First-principles data

Ba1 K1 O6 Ta2 [I4/mmm, No. 139] / r²SCAN / unit cell dimension a 5.717 Å / cell length c 8.083 Å
HfVO4 [I41md] / r²SCAN / unit cell dimension a 6.623 Å / cell length c 6.081 Å / density 7.307 g/cm³ / mean nearest-neighbor separation 1.938 Å / average distance d_avg from V to the 6 nearest atoms 1.949 Å